Calculated properties

According to r²SCAN, Y$_3$RhPt$_2$ZnIn$_2$ (Amm2) has a shear modulus of 34.0 GPa, an elastic modulus (E) of 92.2 GPa, a Poisson ratio of 0.36, a density of 9.36 g cm⁻³, an inverse volume compressibility of 108 GPa and a universal elastic anisotropy index of 0.75.
At the r²SCAN level, BaAg$_2$ZnSn (Imm2) shows a shear modulus of 19.4 GPa, an elastic modulus (E) of 51.9 GPa, a Poisson ratio of 0.34, a density of 7.17 g cm⁻³, an inverse volume compressibility of 53.4 GPa and a universal elastic anisotropy index of 1.3.
According to r²SCAN, Co$_5$Al (Cmmm) has a shear modulus of 104 GPa, an elastic modulus (E) of 264 GPa, a Poisson ratio of 0.27, a density of 7.90 g cm⁻³, an inverse volume compressibility of 188 GPa and a universal elastic anisotropy index of 1.3.
At the r2SCAN+rVV10 level, BaLu$_2$Se$_4$ (Pnma) shows a shear modulus of 33.9 GPa, an elastic modulus (E) of 85.8 GPa, a Poisson ratio of 0.26, a density of 6.94 g cm⁻³, an inverse volume compressibility of 60.3 GPa and a universal elastic anisotropy index of 0.07. As measured, it has a density of 6.97 g/cm³ (CaFe2O4 type, X-ray).
According to r²SCAN, Pd$_3$Au$_3$Zn$_2$ (P$\bar{6}$2m) has a shear modulus of 42.8 GPa, an elastic modulus (E) of 118 GPa, a Poisson ratio of 0.37, a density of 13.8 g cm⁻³, an inverse volume compressibility of 153 GPa and a universal elastic anisotropy index of 0.14.
According to r2SCAN+rVV10, Zn(HSeO3)2·2H2O (P21/c) has a shear modulus of 16.7 GPa, an elastic modulus (E) of 41.3 GPa, a Poisson ratio of 0.24, a density of 3.43 g cm⁻³, an inverse volume compressibility of 23.7 GPa and a universal elastic anisotropy index of 2.6. Experimentally, it has a density of 3.271 g/cm³ (calculated from lattice parameters, X-ray).
At the r²SCAN level, V$_{12}$IrSn$_3$ (Pmmm) shows a shear modulus of 73.4 GPa, an elastic modulus (E) of 187 GPa, a Poisson ratio of 0.28, a density of 8.12 g cm⁻³, an inverse volume compressibility of 140 GPa and a universal elastic anisotropy index of 0.42.
At the r2SCAN+rVV10 level, La6P2Te3Se (C2/m) shows a shear modulus of 37.1 GPa, an elastic modulus (E) of 94.1 GPa, a Poisson ratio of 0.27, a density of 6.13 g cm⁻³, an inverse volume compressibility of 67.6 GPa and a universal elastic anisotropy index of 1.8.